According to PBEsol+DMFT, HfMnGe [P-62m] has a calculated bandgap energy of 0.00 eV.

At the HSE06 hybrid DFT level, Co2NiSn3 [C2/m] (on the lattice of Co2NiAl3) shows a calculated bandgap energy of 0.00 eV.